Ag3O4 (silver(II,III) oxide) in #14, Au_{Ag} defect (site 2 of 2), 16.7% Au / RPBE / D(E) averaged from about 0.4 eV below to about 0.4 eV above E_F 0.412 states/eV per atom
Pb2GeSi5 in Cmm2 / r2SCAN+rVV10 / D(E) averaged from about 0.4 eV below to about 0.4 eV above E_F 0.068 states/eV per atom
TiNbAlC in P-6m2, neutral Ti vacancy, 32-atom cell / PBEsol / D(E) averaged from about 0.4 eV below to about 0.4 eV above E_F 0.381 states/eV per atom
YRu3B2 in P6/mmm / rev-vdW-DF2 / D(E) averaged from about 0.4 eV below to about 0.4 eV above E_F 0.685 states/eV per atom
PtMoSe3Te in #156, As_{Te} defect, 1 in 4 / rev-vdW-DF2 / D(E) averaged from about 0.4 eV below to about 0.4 eV above E_F 0.499 states/eV per atom
cubic perovskite SrTaO3 in Pm-3m, neutral Sr-on-Ta antisite, 40-atom cell / r²SCAN (remark: doubtful) / D(E) averaged from about 0.4 eV below to about 0.4 eV above E_F 0.210 states/eV per atom
Ti3AlC in #166, N_{C} defect, 1 in 7 / r²SCAN / D(E) averaged from about 0.4 eV below to about 0.4 eV above E_F 0.659 states/eV per atom
Nb2MoN3 in #63 / PBEsol / D(E) averaged from about 0.4 eV below to about 0.4 eV above E_F 0.343 states/eV per atom